Calculated properties

At the DFT (PBEsol) level, BaCdTiSe4 in P4/nbm, no. 125 shows a lowest optical phonon frequency at Γ (imaginary shown as negative) of 25.77 1/cm, a mean high-frequency relative permittivity of 6.226, a n_avg (long-wavelength limit, mean over directions) of 2.495 and a linear birefringence (e-ray index minus o-ray index) of 0.051.
At the DFT (r2SCAN) level, BeZn2S2Te in Imm2, no. 44 shows a lowest optical phonon frequency at Γ (imaginary shown as negative) of 77.48 1/cm, an average lattice thermal conductivity at room temperature of 17.16 W/m·K and a lattice thermal conductivity (κxx + κyy + κzz)/3 at room temperature with one isotope per element of 18.15 W/m·K.
At the DFT (PBEsol) level, K3Sc3Se2STe3 in Cm, no. 8 (under uniaxial strain of -0.8% in the [100] direction) shows a lowest optical phonon frequency at Γ (imaginary shown as negative) of 80.30 1/cm.
At the DFT (PBEsol) level, Rh4Bi4Se3S in R3, no. 146 (under uniaxial strain of +1.6% in the [11-20] direction) shows a lowest optical phonon frequency at Γ (imaginary shown as negative) of 74.84 1/cm.
According to HSE12, Ba4SbAs in P4/mmm, no. 123 has a lowest optical phonon frequency at Γ (imaginary shown as negative) of 41.45 1/cm.
At the DFT (PBEsol) level, CaHfO3 in R3c shows a lowest optical phonon frequency at Γ (imaginary shown as negative) of 158.5 1/cm, a mean high-frequency relative permittivity of 4.355 and a n_avg (long-wavelength limit, mean over directions) of 2.087.
According to DFT (PBEsol), Al5P4As in I-4, no. 82 (under 1.5 GPa pressure) has a lowest optical phonon frequency at Γ (imaginary shown as negative) of 131.9 1/cm, an average lattice thermal conductivity at room temperature of 38.05 W/m·K, a phonon thermal conductivity perpendicular to the c-axis at room temperature of 38.19 W/m·K, a c-axis lattice thermal conductivity at room temperature of 37.78 W/m·K and a lattice thermal conductivity (κxx + κyy + κzz)/3 at room temperature with one isotope per element of 38.05 W/m·K.
According to DFT (PBEsol), Fe4PtNi in Cmmm, no. 65 has a lowest optical phonon frequency at Γ (imaginary shown as negative) of 111.6 1/cm.
At the DFT (r2SCAN) level, NaAgHgGeSSe3 in P1, no. 1 (-2% equibiaxial strain in (010)) shows a lowest optical phonon frequency at Γ (imaginary shown as negative) of 24.93 1/cm.
At the r2SCAN+D4 level, MgZn3S3Te in Pmn21, no. 31 shows a lowest optical phonon frequency at Γ (imaginary shown as negative) of 55.32 1/cm, a mean high-frequency relative permittivity of 5.513 and a n_avg (long-wavelength limit, mean over directions) of 2.348.
According to PET-OMat-S (machine-learned potential), ErCu4Zn in F-43m has a lowest optical phonon frequency at Γ (imaginary shown as negative) of 107.8 1/cm.
According to hybrid DFT (HSE06), BSi2P in I-42d, no. 122 has a lowest optical phonon frequency at Γ (imaginary shown as negative) of 214.8 1/cm.
At the DFT (r2SCAN) level, L12 TiPd3 (+1% equibiaxial strain in (001)) shows a lowest optical phonon frequency at Γ (imaginary shown as negative) of 128.3 1/cm.
According to DFT (r2SCAN), KO2Cl in Cmcm, no. 63 has a lowest optical phonon frequency at Γ (imaginary shown as negative) of -31.27 1/cm, a mean high-frequency relative permittivity of 2.497 and a n_avg (long-wavelength limit, mean over directions) of 1.580.
According to DFT (PBEsol), HfMoSn2S8 in C2/m (at 1 GPa) has a lowest optical phonon frequency at Γ (imaginary shown as negative) of -47.75 1/cm.
At the HISS level, SrRhGa in P4/nmm (-1.5% biaxial strain in the (001) plane) shows a lowest optical phonon frequency at Γ (imaginary shown as negative) of 93.73 1/cm.
According to DFT (r2SCAN), NaO2Cl in C2/c, no. 15 has a lowest optical phonon frequency at Γ (imaginary shown as negative) of 78.87 1/cm, a mean high-frequency relative permittivity of 2.547 and a n_avg (long-wavelength limit, mean over directions) of 1.596.
At the PET-OMAD-S (machine-learned potential) level, Mg3PtAl3Ge2 in P-62m, no. 189 shows a lowest optical phonon frequency at Γ (imaginary shown as negative) of 118.7 1/cm.
At the DFT (r2SCAN) level, CaIn2O4 in Fd-3m, no. 227 (-3.6% equibiaxial strain in (001)) shows a lowest optical phonon frequency at Γ (imaginary shown as negative) of 86.25 1/cm.
According to PET-OMAD-S (machine-learned potential), SnGeSeTe in R3m, no. 160 has a lowest optical phonon frequency at Γ (imaginary shown as negative) of 60.48 1/cm.
According to DFT (PBEsol), In4AlSb4As in Imm2 has a lowest optical phonon frequency at Γ (imaginary shown as negative) of 33.10 1/cm.
At the MACE-MPA-0 (machine-learned potential) level, HfAlSe in P4/nmm, no. 129 shows a lowest optical phonon frequency at Γ (imaginary shown as negative) of 72.38 1/cm.
According to HISS+SOC, BaNb2O6 in C2/m has a lowest optical phonon frequency at Γ (imaginary shown as negative) of 90.28 1/cm.
At the hybrid DFT (HSE06) level, MgTiN2 in I41/amd, no. 141 shows a lowest optical phonon frequency at Γ (imaginary shown as negative) of -164.0 1/cm.
At the DFT (r2SCAN) level, D022 VAl3 in I4/mmm (-0.8% uniaxial strain along [100]) shows a lowest optical phonon frequency at Γ (imaginary shown as negative) of 229.7 1/cm.
According to GFN1-xTB (tight binding), Si3Ge2Sn in I-4m2, no. 119 (under uniaxial strain of -3.6% in the [001] direction, other dimensions fixed) has a lowest optical phonon frequency at Γ (imaginary shown as negative) of 40.12 1/cm.
At the DFT (r2SCAN) level, ZrTi3Si4 in Cm, no. 8 (under uniaxial strain of +2% in the [100] direction) shows a lowest optical phonon frequency at Γ (imaginary shown as negative) of 165.3 1/cm.
According to DFT (PBEsol), CaLiZrIn in F-43m has a lowest optical phonon frequency at Γ (imaginary shown as negative) of 127.4 1/cm.
At the DFT (PBEsol) level, TiRh2Ge2 in I4/mmm (+1% biaxial strain in the (001) plane) shows a lowest optical phonon frequency at Γ (imaginary shown as negative) of 75.63 1/cm.
According to optPBE-vdW, Cd2OS in P3m1 (at 0.5 GPa) has a lowest optical phonon frequency at Γ (imaginary shown as negative) of 41.13 1/cm.
At the HSEsol+SOC level, CsKAuAs in Ama2, no. 40 shows a lowest optical phonon frequency at Γ (imaginary shown as negative) of 40.10 1/cm.
At the DFT (r2SCAN) level, SrPbSe2 in P4/mmm, no. 123 shows a lowest optical phonon frequency at Γ (imaginary shown as negative) of 14.13 1/cm.